{"formula": "ordered Cd0.5Zn0.5Te", "sg": "No. 160", "case": "Al substitutional on Zn (Al(Zn)), 1 in 7", "xc": "LDA", "remark": "doubtful: it includes the strain energy of another functional's geometry", "substitution energy E_sub [eV]": 0.7}
{"formula": "TlNbOF4", "sg": "No. 5", "case": "Zr substitutional on Nb (Zr(Nb)), 1 in 4", "xc": "AM05", "remark": "doubtful: it includes the strain energy of another functional's geometry", "substitution energy E_sub [eV]": 0.5}
{"formula": "δ-Al3Ni2", "case": "Bi substitutional on Ni (Bi(Ni)), 1 in 12", "xc": "AM05", "remark": "doubtful: it includes the strain energy of another functional's geometry", "substitution energy E_sub [eV]": 4.3}
{"formula": "Pb3Hf2SnO9", "sg": "No. 156", "case": "Au substitutional on Pb (Au(Pb)) (site 3 of 3), 1 in 9", "xc": "WC", "remark": "doubtful: it includes the strain energy of another functional's geometry", "substitution energy E_sub [eV]": 4.3}
{"formula": "Mg12PtIn3", "sg": "No. 123", "case": "Hg substitutional on In (Hg(In)) (site 2 of 2), 1 in 6", "xc": "revTPSS", "remark": "doubtful: it includes the strain energy of another functional's geometry", "substitution energy E_sub [eV]": -0.3}
{"formula": "Mg5VO6", "sg": "No. 12", "case": "N substitutional on O (N(O)) (site 2 of 2), 1 in 18", "xc": "HSE06", "substitution energy E_sub [eV]": 3.6}
{"formula": "Ti6PdIn", "sg": "Pm-3", "case": "Co substituting for Pd, 1 in 4", "xc": "r²SCAN+rVV10", "substitution energy E_sub [eV]": 1.3}
{"formula": "NbMo7", "sg": "R-3m", "case": "Ta substituting for Nb, 1 in 4", "xc": "LDA", "remark": "doubtful: it includes the strain energy of another functional's geometry", "substitution energy E_sub [eV]": -0.2}
{"formula": "tetragonal indium sulfide", "case": "Pb substitutional on In (Pb(In)) (site 2 of 3), 1 in 16", "xc": "LDA", "remark": "doubtful: it includes the strain energy of another functional's geometry", "substitution energy E_sub [eV]": 1.4}
{"formula": "Ni2AuSe3", "sg": "No. 164", "case": "In substitutional on Au (In(Au)), 1 in 6", "xc": "r²SCAN+SOC", "remark": "doubtful: it includes the strain energy of another functional's geometry", "substitution energy E_sub [eV]": -1.3}
{"formula": "Ca2LaNbO6", "sg": "No. 7", "case": "Cl substitutional on O (Cl(O)) (site 6 of 6), 1 in 24", "xc": "SevenNet-l3i5 (machine-learned potential)", "substitution energy E_sub [eV]": 2.5}
{"formula": "CaYRhPd", "sg": "No. 216", "case": "Ni substitutional on Pd (Ni(Pd)), 1 in 8", "xc": "r2SCAN", "substitution energy E_sub [eV]": 1.4}